First-principles data

| Compound | System | Theory | Remark | Initial-state Hf 4f binding-energy shift caused by the defect (one atom 3.9 Å from the defect's centre) [eV] | Initial-state O 1s binding-energy shift caused by the defect (one atom 3.9 Å from the defect's centre) [eV] | Initial-state O 1s binding-energy shift caused by the defect (one atom 4.0 Å from the defect's centre) [eV] | Initial-state Hf 4f binding-energy shift caused by the defect (one atom 4.5 Å from the defect's centre) [eV] | Initial-state O 1s binding-energy shift caused by the defect (one atom 4.6 Å from the defect's centre) [eV] | Initial-state O 1s binding-energy shift caused by the defect (one atom 4.7 Å from the defect's centre) [eV] |
|---|---|---|---|---|---|---|---|---|---|
| amorphous HfO2 on amorphous InGaZn4O7 | O vacancy with added 2 H (charge +4; 1.8 Å into the amorphous HfO2 from the interface; nearest its centre are H at 1.4 Å, O at 1.8 Å and O at 1.9 Å) in a stack | PBEsol on HSE06 geometries | atoms' shifts narrowly missed their lab check; one small model of the interface; includes a wider rearrangement of the stack; the passivant doesn't stay bonded at the defect | 0.38 | 0.51 | 0.51 | 0.59 | 0.65 | 0.51 |